First-principles data

monoclinic Sc$_{4}$BiSb$_{2}$Te (P2/m, monoclinic) by r²SCAN+rVV10 (remark: metallic, and in good metals electrons carry most of the heat) -> B/G ratio 1.66, longitudinal acoustic velocity 4.53 km/s, shear-wave speed c$_{s}$ 2.62 km/s, v$_{m}$ 2.91 km/s, Debye temperature 294 K, minimal lattice thermal conductivity (k$_{min}$) 0.63 W/mK